[DFT-PBE] In2AlN3 (Cmc21), -2.4% biaxial strain in the (100) plane, other dimensions held: conduction-band effective mass = 0.14 m_0
[DFT-PBE] NbTaLi2O6 (C2), -1.5% biaxial strain in the (001) plane: conduction-band effective mass = 1.68 m_0